Calculated properties

monoclinic ThTe$_{2}$Br$_{2}$ (C2/m) / r2SCAN+rVV10 / net magnetization 0.00 Bohr magnetons per atom
Au2SO4 (I41/a) / r2SCAN+rVV10 / computed band gap 2.20 eV
cubic BaOsO$_{3}$ / r2SCAN / volumetric mass density 9.54 g/cm³ / crystal binding energy relative to isolated atoms 5.64 eV per atom / Fermi-level density of states 0.31 per eV per atom
tetragonal Ti$_{3}$Fe$_{4}$Ru$_{2}$Si$_{3}$ (I4/mmm), temperature: 300 / r2SCAN / LTC in the direction of easiest heat flow at 300 K from the phonon Boltzmann equation at the r2SCAN level 36.47 W m⁻¹ K⁻¹ / κ$_{lat}$ along the lowest-conductivity axis (T = 300 K, r²SCAN) 22.39 W m⁻¹ K⁻¹ / maximum-to-minimum directional phonon thermal conductivity ratio at 300 K from the r²SCAN functional 1.6 / average LTC at 300 K excluding isotope scattering, from r2SCAN Boltzmann transport calculations 36.94 W m⁻¹ K⁻¹ / mean relative phonon linewidth at 300 K (BTE, r2SCAN) 0.2 % / r2SCAN BTE coherent share of κ$_{lat}$ at 300 K 1 %